First-principles data

the reaction SiHCl3* → SiHCl2* + Cl* on Si-terminated tetragonal MoSi2(112) precovered with 19.4 Mo per nm², 1.24 nm² cell / rev-vdW-DF2 (remark: this method missed its lab check on clean surfaces' barriers; the surface itself rearranges; the layer rearranges into a lower form than its reference; a pose with a barely broken bond is lower; an adsorbed state may be short-lived; no saddle was found on the path; further bonds break past the saddle) / maximum energy along the proposed path relative to the separately adsorbed products: 3.72 eV
H2(ad) → 2 H(ad) on the dmbd-precovered Ru(10-15) surface, 1.8 dmbd per nm², 1.69 nm² cell, dmbd: 2,3-dimethylbutadiene / r2SCAN+rVV10//rev-vdW-DF2 (remark: the same calculation in rev-vdW-DF2 missed its lab check on clean surfaces' barriers; no saddle was found on the path) / maximum energy along the proposed path relative to the separately adsorbed products: 0.84 eV / highest energy on the proposed pathway, relative to the vapour-phase reactant: -0.71 eV
dissociation of adsorbed Si3H8 into adsorbed SiH3SiHSiH3 and H on the Br-covered, Si-terminated NbSi2(10-12) surface (6.5 Br nm⁻²), supercell area of 1.53 nm² / optB88-vdW//rev-vdW-DF2 (remark: the same calculation in rev-vdW-DF2 missed its lab check on clean surfaces' barriers; the surface itself rearranges; the layer rearranges into a higher form than its reference, and a lower one may exist; an adsorbed state may be short-lived; the barrier may be far too high, as the top wasn't joined to the reactant; getting through the layer probably has a higher barrier; no saddle, as the path falls straight to the products) / maximum energy along the proposed path relative to the separately adsorbed products: 1.00 eV